Simulation summary

Within r2SCAN, an In atom (bonded to 5 O; 3.31 Å from the defect) at interstitial H (charge -1; as H on metal; nearest metals Zn at 1.7 Å, In at 2.0 Å, Zn at 2.5 Å, Zn at 3.2 Å and In at 3.3 Å) in amorphous In-Zn oxide (In:Zn = 5:1) (remark: such values missed their lab check, which had only other elements; a learned potential made the glass; usually not the lowest form at this charge) is found to have a quadrupole coupling C_Q of ¹¹⁵In of 112 MHz and a field-gradient asymmetry η of 0.21. An In atom (bonded to 5 O at 2.08 to 2.18 Å) in amorphous In-Ga-Zn oxide (In:Ga:Zn = 3:2:1) (defect-free, quenched sample 6) was studied in r2SCAN (remark: such values missed their lab check, which had only other elements; a learned potential made the glass), where its quadrupole coupling C_Q of ¹¹⁵In equals -94 MHz and its field-gradient asymmetry η equals 0.70. Within LAK on r2SCAN geometries, an In atom (with a share of the trapped electrons; neighbours O at 2.08, 2.10, 2.15 and 2.20 Å; nearest metal In at 2.77 Å; 2.77 Å from the defect) at interstitial H (charge -1; as a hydroxyl; nearest metals Ga at 2.5 Å, In at 2.5 Å, In at 2.7 Å, In at 2.7 Å and In at 2.8 Å) in amorphous indium-gallium oxide (1:1 In:Ga) (remark: such values missed their lab check, which had only other elements; a learned potential made the glass; it may ionize in a larger cell; metals trap two of the electrons, and in HSE06 such forms are almost never as stable as charge +1; includes a lasting rearrangement of the glass) is found to have a quadrupole coupling C_Q of ¹¹⁵In of -271 MHz and a field-gradient asymmetry η of 0.79. An In atom (bonded to 6 O at 2.08 to 2.30 Å) in amorphous In-Ga-Zn-O (In:Ga:Zn = 4:1:1) (quenched structure 7, no defects) was studied in r2SCAN (remark: such values missed their lab check, which had only other elements; a learned potential made the glass), where its quadrupole coupling C_Q of ¹¹⁵In equals 136 MHz and its field-gradient asymmetry η equals 0.16. Within r2SCAN, an In atom (bonded to 6 O; 3.19 Å from the defect) at an O vacancy holding one H (charge -1; as H on metal; the missing O was bonded to 4 In; nearest metals In at 1.7 Å, In at 2.3 Å, In at 2.4 Å, In at 2.7 Å and In at 3.2 Å) in amorphous indium-gallium oxide (3:1 In:Ga) (remark: such values missed their lab check, which had only other elements; a learned potential made the glass; it may ionize in a larger cell; metals trap two of the electrons, and in HSE06 such forms are almost never as stable as charge +1) is found to have a quadrupole coupling C_Q of ¹¹⁵In of -225 MHz and a field-gradient asymmetry η of 0.56. Within r2SCAN, an In atom (bonded to 5 O; to 6 O without the defect; 3.57 Å from the defect) at an O vacancy holding one H (charge -1; as H on metal; the missing O was bonded to 2 In and 1 Ga; nearest metals In at 1.9 Å, Ga at 1.9 Å, In at 2.4 Å, Zn at 2.6 Å and Zn at 3.3 Å) in amorphous In-Ga-Zn oxide (In:Ga:Zn = 2:1:3) (remark: such values missed their lab check, which had only other elements; a learned potential made the glass; it may ionize in a larger cell; metals trap two of the electrons, and in HSE06 such forms are almost never as stable as charge +1) is found to have a quadrupole coupling C_Q of ¹¹⁵In of 164 MHz and a field-gradient asymmetry η of 0.57. Within HSE06 on r2SCAN geometries, an In atom (bonded to 7 O; 3.69 Å from the defect) at an O vacancy holding one H (charge +1; as H on metal; the missing O was bonded to 1 In and 2 Ga; nearest metals Ga at 1.7 Å, Ga at 2.2 Å, In at 2.3 Å, In at 3.0 Å and Zn at 3.4 Å) in amorphous In-Ga-Zn-O (In:Ga:Zn = 2:1:1) (remark: such values missed their lab check, which had only other elements; a learned potential made the glass; the sign means little, as η is near 1) is found to have a quadrupole coupling C_Q of ¹¹⁵In of -266 MHz. An In atom (bonded to 5 O; 3.44 Å from the defect) at an O vacancy (charge +2; the missing O was bonded to 1 In and 2 Ga; nearest metals Ga at 2.4 Å, In at 2.5 Å, Ga at 2.5 Å, Zn at 2.9 Å and Zn at 3.3 Å) in amorphous In-Ga-Zn-O (In:Ga:Zn = 1:3:2) was studied in LAK on r2SCAN geometries (remark: such values missed their lab check, which had only other elements; a learned potential made the glass), where its quadrupole coupling C_Q of ¹¹⁵In equals -190 MHz. An In atom (bonded to 5 O; 3.75 Å from the defect) at interstitial H (charge +1; as a hydroxyl; nearest metals In at 2.6 Å, In at 2.6 Å, Zn at 2.7 Å, In at 2.8 Å and In at 3.3 Å) in amorphous In-Ga-Zn oxide (In:Ga:Zn = 10:1:1) was studied in HSE06 on r2SCAN geometries (remark: such values missed their lab check, which had only other elements; a learned potential made the glass), where its quadrupole coupling C_Q of ¹¹⁵In equals 116 MHz. An In atom (bonded to 6 O; 3.48 Å from the defect) at interstitial H (charge -1; as a hydroxyl; nearest metals Ga at 2.6 Å, Ga at 2.6 Å, Ga at 2.8 Å, Ga at 3.4 Å and Zn at 3.4 Å) in amorphous In-Ga-Zn-O (In:Ga:Zn = 2:3:1) was studied in r2SCAN (remark: such values missed their lab check, which had only other elements; a learned potential made the glass; it may ionize in a larger cell; metals trap two of the electrons, and in HSE06 such forms are almost never as stable as charge +1), where its quadrupole coupling C_Q of ¹¹⁵In equals 206 MHz and its field-gradient asymmetry η equals 0.10. An In atom (bonded to 5 O at 2.11 to 2.22 Å) in amorphous In-Ga-Zn-O (In:Ga:Zn = 3:1:1) (quenched structure 8, no defects) was studied in r2SCAN (remark: such values missed their lab check, which had only other elements; a learned potential made the glass; the sign means little, as η is near 1), where its quadrupole coupling C_Q of ¹¹⁵In equals -224 MHz and its field-gradient asymmetry η equals 0.91. Within r2SCAN, an In atom (bonded to 6 O; 2.95 Å from the defect) at interstitial H (charge -1; as a hydroxyl; nearest metals In at 2.4 Å, In at 2.5 Å, In at 2.6 Å, Zn at 2.6 Å and In at 2.9 Å) in amorphous indium-zinc oxide (2:1 In:Zn) (remark: such values missed their lab check, which had only other elements; a learned potential made the glass; the structure isn't a minimum in HSE06; it may ionize in a larger cell; metals trap two of the electrons, and in HSE06 such forms are almost never as stable as charge +1; includes a lasting rearrangement of the glass) is found to have a quadrupole coupling C_Q of ¹¹⁵In of 160 MHz and a field-gradient asymmetry η of 0.71. An In atom (neighbours O at 2.07, 2.07, 2.10 and 2.15 Å; H at 1.81 Å; nearest metal Zn at 3.22 Å; 1.81 Å from the defect) at interstitial H (charge -1; as H on metal; nearest metals In at 1.8 Å, In at 1.9 Å, Zn at 2.7 Å, Zn at 3.4 Å and In at 3.4 Å) in amorphous In-Ga-Zn-O (In:Ga:Zn = 5:1:3) was studied in r2SCAN (remark: such values missed their lab check, which had only other elements; a learned potential made the glass; usually not the lowest form at this charge; includes a lasting rearrangement of the glass), where its quadrupole coupling C_Q of ¹¹⁵In equals 151 MHz and its field-gradient asymmetry η equals 0.84. Within r2SCAN, an In atom (bonded to 6 O at 2.06 to 2.30 Å) (the lower in coupling of 2 such) in amorphous indium-gallium oxide (2:1 In:Ga) (quenched structure 7, no defects) (remark: such values missed their lab check, which had only other elements; a learned potential made the glass) is found to have a quadrupole coupling C_Q of ¹¹⁵In of -233 MHz and a field-gradient asymmetry η of 0.58. Within r2SCAN, an In atom (bonded to 6 O; 3.90 Å from the defect) at an O vacancy (charge +2; the missing O was bonded to 2 In and 1 Zn; nearest metals Zn at 2.2 Å, In at 2.3 Å, In at 2.4 Å, Zn at 2.7 Å and In at 3.0 Å) in amorphous In-Ga-Zn-O (In:Ga:Zn = 3:1:2) (remark: such values missed their lab check, which had only other elements; a learned potential made the glass; includes a lasting rearrangement of the glass) is found to have a quadrupole coupling C_Q of ¹¹⁵In of -112 MHz and a field-gradient asymmetry η of 0.26. An In atom (bonded to 5 O at 2.09 to 2.27 Å) in amorphous indium-zinc oxide (1:1 In:Zn) (quenched structure 5, no defects) was studied in HSE06 on r2SCAN geometries (remark: such values missed their lab check, which had only other elements; a learned potential made the glass), where its quadrupole coupling C_Q of ¹¹⁵In equals -283 MHz. Within HSE06 on r2SCAN geometries, an In atom (bonded to 5 O at 2.10 to 2.19 Å) in amorphous indium-zinc oxide (1:3 In:Zn) (quenched structure 6, no defects) (remark: such values missed their lab check, which had only other elements; a learned potential made the glass) is found to have a quadrupole coupling C_Q of ¹¹⁵In of 156 MHz. Within r2SCAN, an In atom (with a share of the trapped electrons; neighbours O at 2.06, 2.15 and 2.33 Å; nearest metal Zn at 2.61 Å; 5.18 Å from the defect) at interstitial H (charge -1; as a hydroxyl; nearest metals Zn at 2.3 Å, Zn at 2.3 Å, Zn at 2.5 Å, Zn at 2.5 Å and In at 2.6 Å) in amorphous indium-zinc oxide (1:5 In:Zn) (remark: such values missed their lab check, which had only other elements; a learned potential made the glass; it may ionize in a larger cell; metals trap two of the electrons, and in HSE06 such forms are almost never as stable as charge +1) is found to have a quadrupole coupling C_Q of ¹¹⁵In of -374 MHz and a field-gradient asymmetry η of 0.58. Within LAK on r2SCAN geometries, an In atom (bonded to 5 O; 3.22 Å from the defect) at an O vacancy with one H 3.6 Å away (charge -1; as H on metal; the missing O was bonded to 2 In and 1 Ga; the metals nearest to the vacant site are Zn at 1.5 Å, In at 1.9 Å, Zn at 2.1 Å, Zn at 2.6 Å and Ga at 3.0 Å) in melt-quenched amorphous InGaZnO4 (quench rate 270 K/ps) (remark: such values missed their lab check, which had only other elements; a learned potential made the glass; metals trap two of the electrons, and in HSE06 such forms are almost never as stable as charge +1; includes a lasting rearrangement of the glass) is found to have a quadrupole coupling C_Q of ¹¹⁵In of 171 MHz. Within r2SCAN, an In atom (bonded to 5 O; 3.99 Å from the defect) at an O vacancy holding two H (charge 0; as two H on metals; the missing O was bonded to 1 In, 1 Ga and 2 Zn; nearest metals Ga at 1.8 Å, Zn at 2.1 Å, In at 2.4 Å, Zn at 2.6 Å and Ga at 3.3 Å) in amorphous In-Ga-Zn-O (In:Ga:Zn = 1:1:4) (remark: such values missed their lab check, which had only other elements; a learned potential made the glass) is found to have a quadrupole coupling C_Q of ¹¹⁵In of 79 MHz and a field-gradient asymmetry η of 0.78. An In atom (bonded to 4 O and 1 H; to 5 O without the defect; 1.89 Å from the defect) at an O vacancy holding two H (charge +2; as one H on metal and a hydroxyl; the missing O was bonded to 3 In and 1 Zn; nearest metals Zn at 1.9 Å, In at 2.1 Å, In at 2.2 Å, Ga at 3.7 Å and In at 3.8 Å) in amorphous In-Ga-Zn-O (In:Ga:Zn = 2:1:2) was studied in HSE06 on r2SCAN geometries (remark: such values missed their lab check, which had only other elements; a learned potential made the glass), where its quadrupole coupling C_Q of ¹¹⁵In equals -118 MHz. An In atom (bonded to 5 O; 2.72 Å from the defect) at interstitial H (charge -1; as a hydroxyl; nearest metals In at 2.6 Å, In at 2.7 Å, In at 2.7 Å, In at 2.8 Å and In at 2.9 Å) in glassy In2O3 was studied in r2SCAN (remark: such values missed their lab check, which had only other elements; a learned potential made the glass; it may ionize in a larger cell; metals trap two of the electrons, and in HSE06 such forms are almost never as stable as charge +1; includes a lasting rearrangement of the glass), where its quadrupole coupling C_Q of ¹¹⁵In equals -194 MHz and its field-gradient asymmetry η equals 0.29. Within r2SCAN, an In atom (bonded to 6 O; 3.06 Å from the defect) at interstitial H (charge -1; as a hydroxyl; nearest metals Ga at 2.5 Å, In at 2.7 Å, Ga at 2.8 Å, Ga at 3.0 Å and In at 3.1 Å) in amorphous In-Ga oxide (In:Ga = 1:2) (remark: such values missed their lab check, which had only other elements; a learned potential made the glass; metals trap two of the electrons, and in HSE06 such forms are almost never as stable as charge +1; the sign means little, as η is near 1) is found to have a quadrupole coupling C_Q of ¹¹⁵In of 111 MHz and a field-gradient asymmetry η of 0.93. An In atom (with a share of the trapped electrons; neighbours O at 2.12, 2.15 and 2.26 Å; nearest metal Zn at 2.80 Å; 1.91 Å from the defect) at an O vacancy (charge 0; the missing O was bonded to 2 In and 2 Zn; nearest metals Zn at 1.8 Å, In at 1.9 Å, Zn at 2.1 Å, In at 2.4 Å and Ga at 3.4 Å) in amorphous In-Ga-Zn oxide (In:Ga:Zn = 4:2:3) was studied in HSE06 on r2SCAN geometries (remark: such values missed their lab check, which had only other elements; a learned potential made the glass), where its quadrupole coupling C_Q of ¹¹⁵In equals 332 MHz and its field-gradient asymmetry η equals 0.31.